Simulation summary

When N 1s core electrons in β-trisilicon tetranitride is calculated with HSE06, the binding energy from the valence band top is 395.35 eV.

We ran r²SCAN on NiCr3S6 (space group R-3, rhombohedral) (at a temperature of 300 K) and found that its median speed (heat carriers along the worst direction) is 2.0 km/s and its median lifetime (heat carriers along the worst direction) is 12 ps.